First-principles data

## NiCo₅B₂ in C2
DFT (r2SCAN) results
remark: doubtful: the cell's symmetry or starting geometry may have kept it from a lower structure
E_mix (ref. Ni₃B and Co₃B, both I-42m): 6.993 meV per atom